CaRb2Cl2I2 in I4/mmm was studied in DFT-PBEsol, where its B0 equals 17 GPa.
MgZn3Se3Te in P3m1 was studied in TASK, where its computed lowest direct band-gap energy E_dir equals 1.935 eV.
When AlAs (zincblende, F-43m) at ambient pressure is measured, the smallest direct gap is 3.14 eV (300 K, transmission). zinc-blende AlAs in F-43m (at 3 GPa) was studied in PBE0@PBE, where its computed lowest direct band-gap energy E_dir equals 3.780 eV.
Within DFT (r2SCAN), LiCuGa2Se2S2 in C2 (+2.4% biaxial strain in the (010) plane, other dimensions held) is found to have a lowest zone-centre optic mode frequency (negative when imaginary) of 74.98 1/cm.
SnS2 in Fd-3m was studied in B1WC (remark: doubtful: it includes the strain energy of another functional's geometry), where its total energy relative to the octahedrally coordinated 1T polytype equals 2.29 meV atom⁻¹.
Cd3NiO4 in Pmmm was studied in hybrid DFT (HSE06), where its electron band mass equals 0.20 m0.
InSn3O in Pm-3m was studied in r2SCAN+D3(BJ), where its V/N equals 22.6 Å3/atom.
Within DFT (r2SCAN), Zn2CdMgTe3Se in Cm is found to have a formation energy of -0.74 eV atom⁻¹.
Au2Si in Fm-3m was studied in TM, where its formation energy equals 0.05 eV atom⁻¹.
AlMg2AgSe4 in I-42m was studied in DFT (r2SCAN), where its ρ_calc equals 4.070 g/cc, its average nearest-neighbor distance ⟨dNN⟩ equals 2.474 Å, its unit cell dimension a equals 5.996 Å, its lattice constant c equals 11.34 Å and its average of the 4 shortest interatomic distances from the Mg site equals 2.571 Å.
CaOF in C2/m was studied in DFT-PBEsol, where its electron band mass equals 1.30 m0.
AlMn3Cr2 in P4/mmm (at 10 GPa) was studied in DFT-PBEsol, where its lowest zone-centre optic mode frequency (negative when imaginary) equals 127.2 1/cm.
AlGa3BN5 in R3m was studied in TASK, where its electron band mass equals 0.27 m0.
MoIrRuNb in Pmmm was studied in RPA@r2SCAN, where its formation energy equals -0.24 eV atom⁻¹.
InBP2 in R3m (+2.4% uniaxial strain along [1-100]) was studied in DFT (LDA), where its D(E) averaged from about 0.2 eV below to about 0.2 eV above EF equals 0.055 states/eV per atom.
Within DFT-PBEsol, K2CaPbO4 in P2/m is found to have a computed lowest direct band-gap energy E_dir of 1.261 eV.
Within rev-vdW-DF2, CSi3 in Cm (remark: doubtful: it includes the strain energy of another functional's geometry) is found to have a formation energy of 0.14 eV atom⁻¹.
Within AM05, ZrNiF6 in Fm-3m (-1.5% biaxial strain in the (001) plane) is found to have a max. atomic spin moment ms of 1.696 Bohr magnetons, an elastic strain energy of 5.711 meV atom⁻¹ and a mean in-plane stress σ∥ (positive = tensile) of -3.927 GPa.
PdTa2 in P4/nmm was studied in HISS+SOC, where its computed band gap equals 0.00 eV.
Within DFT-PBEsol, Zn3Pb2Se4Te in R3m is found to have a V/N of 28.2 Å3/atom.
Experiment gives unstrained MoO3 (α) a band gap of 3.0 eV (approximate, reported values vary from 2.7 to 3.2 eV). Within HISS+SOC, MoO3-II (+1.5% uniaxial strain along [001], other dimensions held) is found to have a computed band gap of 3.90 eV.
When SiC (P63mc) is measured, the refractive index is 2.6686 (2H, at 500 nm). Within G0W0+BSE, 2H-SiC is found to have a refractive index at 589 nm including excitonic effects of 2.719.
Within MACE-MPA-0 (machine-learned potential), GaIn5P4Sb2 in C222 is found to have a V/N of 28.5 Å3/atom.
Within hybrid DFT (HSE06), Zr4Si2CN in P-3m1 (-0.75% biaxial strain in the (0001) plane) is found to have a computed band gap of 0.00 eV.